Simulation summary

transition-state theory on rev-vdW-DF2//r2SCAN+rVV10 (no better than guessing on published processes) predicts that the initial uptake of MoO2Cl2 after the inhibitor aniline (100 Pa; a full layer wherever it stays) on pair of bare Mo(110) and, as its reference, amorphous Ta2O5 with 4.7 OH/nm² (precursor partial pressure 10 Pa) (remark: this method missed its lab check on sticking probabilities; first steps on ideal surfaces, not a film's selectivity; one patch of a glass that a learned potential made; the limits are for a further step that takes 1 s or no time; the slab has a lower form; this approach missed its lab check on selectivity; uptake on Mo(110) may be too high) has a lower limit of log10 of the uptake rate on Mo(110) over that on Ta2O5 (250 °C) of 5.2, a lower limit of log10 of the uptake rate on Mo(110) over that on Ta2O5 (400 °C) of 4.1, a lower limit of log10 of the uptake rate on Mo(110) over that on Ta2O5 (550 °C) of 3.5, a upper limit of log10 of the uptake rate on Mo(110) over that on Ta2O5 (250 °C) of 22.2, a upper limit of log10 of the uptake rate on Mo(110) over that on Ta2O5 (400 °C) of 20.3 and a upper limit of log10 of the uptake rate on Mo(110) over that on Ta2O5 (550 °C) of 19.2.